Calculated properties

Formula  Case  Method  Remark  Mean ICOHP for O-Si pairs where the added O binds to 2 Si [eV]  Average O–Si ICOBI of added O atoms coordinated to 2 Si
rearranged form of bare β-Si3N4(0001), after replacing 2 N by 3 O at 2.7 places per nm²  in-plane supercell area: 1.50 nm2  r²SCAN+rVV10  a rebuilt layer, which a real surface needn't reach; from a provisional projection  -8.64  0.75